Computed values

Q: What does DFT-PBEsol give for Na8Ti3SnO12 (C2, monoclinic) (remark: doubtful: the cell and its end members may not have kept one structure)?
A: The energy of mixing ΔE_mix (reference states: Na2TiO3 and Na2SnO3, both in space group C2/c) is 15.17 meV atom⁻¹.

Q: What does PW91 give for Na8TiSn3O12 (C2, monoclinic) (remark: doubtful: it includes the strain energy of another functional's geometry)?
A: The energy of mixing ΔE_mix (reference states: Na2TiO3 and Na2SnO3, both in space group C2/c) is 12.58 meV atom⁻¹.